{"compound": "Ni4CuAgAl6", "space_group": "No. 12", "method": "r2SCAN", "lowest zone-centre optic mode frequency (negative when imaginary) [cm-1]": 71.46}
{"compound": "HgF2", "space_group": "Pnma", "system": "+2% uniaxial strain along [100]", "method": "PBEsol", "lowest zone-centre optic mode frequency (negative when imaginary) [cm-1]": 34.48}